Calculated properties

Within r²SCAN, Ga3Ca3Ge2SbO14 (P321, #150) is found to have a formation energy of -2.3 eV per atom.

Within r²SCAN, CuBaH (P63/mmc, #194) is found to have a formation energy of -0.2 eV per atom.